First-principles data

the reaction Ni(CO)4* → Ni(CO)3* + CO* on Ni-terminated δ-Ni2Si(100) (axes b < a < c) precovered with 22.9 Ni per nm², 1.05 nm² cell by RPBE//rev-vdW-DF2 (remark: it may split as it lands) → barrier height from the adsorbed reactant to the transition state 0.00 eV
the reaction Mo(PF3)5* → Mo(PF3)4* + PF3* on Mo/N-terminated β-Mo2N(001) by optB88-vdW//rev-vdW-DF2 (remark: the same calculation in rev-vdW-DF2 missed its lab check; the path may rise further; a lower path, on which other bonds change too, may exist; only an estimate, as no saddle converged) → barrier height from the adsorbed reactant to the transition state 0.60 eV
reaction Ru(acac)2(CO)2* → Ru(acac)(CO)2* + acac* on Ru(10-15) precovered with 1.2 acac per nm², 1.69 nm² cell, acac: acetylacetonate by r2SCAN+rVV10//rev-vdW-DF2 (remark: the same calculation in rev-vdW-DF2 missed its lab check on clean surfaces' barriers; DFT didn't follow the whole path) → barrier height from the adsorbed reactant to the transition state 0.68 eV, transition-state level on the energy profile, with the gas-phase reactant as zero -3.18 eV
Ni(CH2CHCH2)2* → Ni(CH2CHCH2)* + CH2CHCH2* on Cl-precovered, Si-terminated NiSi2(111) (7.8 Cl/nm²), 1.15 nm² of surface per periodic cell by rev-vdW-DF2 (remark: this method missed its lab check on clean surfaces' barriers; it may split as it lands; the surface itself rearranges; the layer rearranges into a higher form than its reference, and a lower one may exist) → barrier height from the adsorbed reactant to the transition state 1.04 eV
the reaction Ni(CH2CHCH2)(Cp)* → Ni(CH2CHCH2)* + (Cp)* on Ni/Si-terminated NiSi(010) (axes b < a < c) by r2SCAN+rVV10//rev-vdW-DF2 (remark: the same calculation in rev-vdW-DF2 missed its lab check) → barrier height from the adsorbed reactant to the transition state 0.25 eV, transition-state level on the energy profile, with the gas-phase reactant as zero -2.84 eV
CHCHCH(ads) → CHCHC(ads) + H(ads) on Si-terminated Mo5Si3(110) by optB88-vdW//rev-vdW-DF2 (remark: the same calculation in rev-vdW-DF2 missed its lab check; the barrier may be too low, as DFT didn't follow the whole path; the barrier may be far too high, as the path may not begin at the reactant's lowest pose) → barrier height from the adsorbed reactant to the transition state 1.17 eV
the reaction N(CH3)2* → CH3NCH2* + H* on Si-terminated MnP-type RhSi(011) (axes b < a < c) precovered with 12.6 Si per nm², 1.58 nm² cell by r2SCAN+rVV10//rev-vdW-DF2 (remark: the same calculation in rev-vdW-DF2 missed its lab check on clean surfaces' barriers; the surface itself rearranges; the search may have missed a lower arrangement of the layer; the barrier may be too low, as DFT didn't follow the whole path) → barrier height from the adsorbed reactant to the transition state 1.19 eV, ETS − E(separately adsorbed products) 1.58 eV, transition-state destabilisation relative to the clean surface, both energies referenced to the gas (positive = less stable) 0.37 eV
decomposition of surface-bound CH3CCH to surface-bound CH2CCH and hydrogen adatom on Rh(100) by rev-vdW-DF2 (remark: this method missed its lab check) → barrier height from the adsorbed reactant to the transition state 0.55 eV, transition-state level on the energy profile, with the gas-phase reactant as zero -2.75 eV
reaction MoCp(CO)2(NO)* → MoCp(CO)2* + NO* on Mo(110) precovered with 9.1 CO per nm², 1.75 nm² of surface per periodic cell by r2SCAN+rVV10//rev-vdW-DF2 (remark: the same calculation in rev-vdW-DF2 missed its lab check on clean surfaces' barriers; an adsorbed state may be short-lived; the barrier may be too high, as the path starts above the reactants' lowest state; the saddle has no imaginary mode on a rigid slab; a lower path, on which other bonds change too, may exist) → barrier height from the adsorbed reactant to the transition state 1.79 eV
reaction Ir(Me-amd)(CO)2* → Ir(CO)2* + Me-amd* on Ir(111) precovered with 15.5 Zn per nm², 1.61 nm² cell, Me-amd: N,N'-dimethylacetamidinate by rev-vdW-DF2 (remark: this method missed its lab check on clean surfaces' barriers; DFT didn't follow the whole path) → barrier height from the adsorbed reactant to the transition state 0.40 eV, transition-state level on the energy profile, with the gas-phase reactant as zero -0.90 eV, transition-state destabilisation relative to the clean surface, both energies referenced to the gas (positive = less stable) 2.18 eV
TaBr5* → TaBr4* + Br* on TaSi2(10-12), Si-terminated, 6.5 CH3 nm⁻² precoverage, 1.53 nm² of surface per periodic cell by rev-vdW-DF2 (remark: this method missed its lab check on clean surfaces' barriers; the surface itself rearranges; the saddle has no imaginary mode on a rigid slab; the layer rearranges into a higher form than its reference, and a lower one may exist; getting through the layer probably has a higher barrier) → barrier height from the adsorbed reactant to the transition state 0.41 eV
reaction Al(iPr-amd)Cl2* → AlCl2* + iPr-amd* on Al/Cu-terminated η2-CuAl(001) (axes b < c < a), iPr-amd: N,N'-diisopropylacetamidinate by optB88-vdW//rev-vdW-DF2 (remark: the same calculation in rev-vdW-DF2 missed its lab check) → barrier height from the adsorbed reactant to the transition state 0.19 eV, transition-state level on the energy profile, with the gas-phase reactant as zero -1.65 eV
reaction Ti(N(CH3)2)2Cl2* → Ti(N(CH3)2)2Cl* + Cl* on Si-terminated C54-TiSi2(111) precovered with 5.1 I per nm², 1.36 nm² of surface per periodic cell by rev-vdW-DF2 (remark: this method missed its lab check on clean surfaces' barriers; the barrier may be too high, as the path starts above the reactants' lowest state; the layer rearranges into a higher form than its reference, and a lower one may exist) → barrier height from the adsorbed reactant to the transition state 0.39 eV
AlCl3(ads) → AlCl2(ads) + Cl(ads) on Al3Ti(110) (Al termination, Ti precoverage 17.9 nm⁻²), 1.4 nm² of surface per periodic cell by RPBE//rev-vdW-DF2 (remark: the surface itself rearranges; the program warned about an electronic state; an adsorbed state may be short-lived; it may split as it lands) → barrier height from the adsorbed reactant to the transition state 0.10 eV
reaction Si2H6* → 2 SiH3* on Si-terminated CoSi2(111) precovered with 2.7 (Cp) per nm², 1.49 nm² of surface per periodic cell by RPBE//rev-vdW-DF2 (remark: the barrier may be far too high, as the path may not begin at the reactant's lowest pose; the layer rearranges into a higher form than its reference, and a lower one may exist; the search may have missed a lower arrangement of the layer; the reactant is unbound in this method, so this means little) → barrier height from the adsorbed reactant to the transition state 1.73 eV
the reaction OH* → H* + O* on Al-terminated NiAl(100) by optB88-vdW//rev-vdW-DF2 (remark: the same calculation in rev-vdW-DF2 missed its lab check) → barrier height from the adsorbed reactant to the transition state 0.74 eV
reaction H2* → 2 H* on Al/Rh-terminated RhAl(110) precovered with 15.8 Al per nm², 1.01 nm² of surface per periodic cell by RPBE//rev-vdW-DF2 (remark: the surface itself rearranges) → barrier height from the adsorbed reactant to the transition state 0.99 eV, ETS − E(separately adsorbed products) 1.16 eV, transition-state level on the energy profile, with the gas-phase reactant as zero 1.01 eV
surface reaction SiH3CH3* → CH3* + SiH3* over Si-terminated tetragonal WSi2(112) pre-covered by 14.5 Si atoms per square nanometre, 1.24 nm² of surface per periodic cell by optB88-vdW//rev-vdW-DF2 (remark: the same calculation in rev-vdW-DF2 missed its lab check on clean surfaces' barriers; the surface itself rearranges; the layer rearranges into a lower form than its reference; an adsorbed state may be short-lived; the search may have missed a lower arrangement of the layer) → barrier height from the adsorbed reactant to the transition state 1.95 eV
CH3CH(CH3)NH2(ads) → CH3CH(CH3)NH(ads) + H(ads) on Al-terminated Ni2Al3(10-11) by RPBE//rev-vdW-DF2 → barrier height from the adsorbed reactant to the transition state 0.89 eV, transition-state level on the energy profile, with the gas-phase reactant as zero 0.18 eV
decomposition of surface-bound CFO to surface-bound CO and fluorine adatom on Pt(111) by r2SCAN+rVV10//rev-vdW-DF2 (remark: the same calculation in rev-vdW-DF2 missed its lab check) → barrier height from the adsorbed reactant to the transition state 0.27 eV
reaction Mo(N(CH3)2)2* → Mo(CH3NCH2)(N(CH3)2)* + H* on Mo/Si-terminated tetragonal MoSi2(110) by RPBE//rev-vdW-DF2 (remark: the barrier may be too low, as DFT didn't follow the whole path) → barrier height from the adsorbed reactant to the transition state 0.73 eV
reaction AlH(CH3)2* → Al(CH3)2* + H* on Al-terminated γ-TiAl(110) precovered with 7.3 I per nm², 1.37 nm² of surface per periodic cell by rev-vdW-DF2 (remark: this method missed its lab check on clean surfaces' barriers; the surface itself rearranges; the layer rearranges into a lower form than its reference; an adsorbed state may be short-lived; the layer has a lower arrangement that the search missed; counts from the reactant's rearranged layer; the search may have missed a lower arrangement of the layer; may include a further rebuilding of the surface; the barrier may be too low, as DFT didn't follow the whole path) → barrier height from the adsorbed reactant to the transition state 0.39 eV, ETS − E(separately adsorbed products) 1.30 eV
decomposition of chemisorbed or physisorbed CH3NH to surface-bound CH2NH and H on Al/Ru-terminated RuAl(110) by RPBE//rev-vdW-DF2 → barrier height from the adsorbed reactant to the transition state 0.69 eV
Cl loss from adsorbed Al(CH3)2Cl to give Al(CH3)2* and Cl* on the Al/Ir termination of IrAl(110) in the presence of preadsorbed Ir (15.6 atoms nm⁻²), 1.02 nm² of surface per periodic cell by rev-vdW-DF2 (remark: this method missed its lab check on clean surfaces' barriers; a bond is so stretched that an adsorbate may be little more than its pieces; an adsorbed state may be short-lived; it may split as it lands; the barrier may be far too high, as the path may not begin at the reactant's lowest pose) → barrier height from the adsorbed reactant to the transition state 0.42 eV
reaction HfH(NH2)CpCl2* → Hf(NH2)CpCl2* + H* on Hf/N-terminated HfN(100) by optB88-vdW//rev-vdW-DF2 (remark: the same calculation in rev-vdW-DF2 missed its lab check) → barrier height from the adsorbed reactant to the transition state 0.91 eV
the reaction HBr* → Br* + H* on Si-terminated Mo3Si(110) precovered with 7.4 Br per nm², 1.35 nm² cell by r2SCAN+rVV10//rev-vdW-DF2 (remark: the same calculation in rev-vdW-DF2 missed its lab check on clean surfaces' barriers; the layer rearranges into a higher form than its reference, and a lower one may exist) → barrier height from the adsorbed reactant to the transition state 1.04 eV, ETS − E(separately adsorbed products) 1.21 eV, transition-state level on the energy profile, with the gas-phase reactant as zero 0.76 eV
reaction Ta((CH3)3CN)(HN(CH3)2)(NH)* → Ta((CH3)3CN)(NH)* + HN(CH3)2* on N-terminated ε-TaN(10-11) by rev-vdW-DF2 (remark: this method missed its lab check; the saddle is mainly another motion than the bond's breaking) → barrier height from the adsorbed reactant to the transition state 1.44 eV
reaction H2* → 2 H* on Al-terminated D023-ZrAl3(110) by rev-vdW-DF2 (remark: this method missed its lab check; DFT didn't follow the whole path) → barrier height from the adsorbed reactant to the transition state 0.49 eV, transition-state level on the energy profile, with the gas-phase reactant as zero 0.44 eV
cyclo[CH(SiCl2)CHCHCHCH]* ⟶ (Cp)* + SiCl2* on Ti5Si3(0001) with mixed Si/Ti termination by RPBE//rev-vdW-DF2 (remark: the program warned about an electronic state; the saddle has no imaginary mode on a rigid slab; the barrier may be too low, as DFT didn't follow the whole path) → barrier height from the adsorbed reactant to the transition state 0.05 eV
the reaction Al(CH3CH(CH2)CH3)Cl* → Al(CH3CH(CH2)CH3)* + Cl* on Al/Cu-terminated θ-CuAl2(101) by rev-vdW-DF2 (remark: this method missed its lab check) → barrier height from the adsorbed reactant to the transition state 0.36 eV